First-principles data

- Ga1 La3 N1 (Pm-3m, no. 221): r2SCAN+rVV10 volume 25.8 Å³ per atom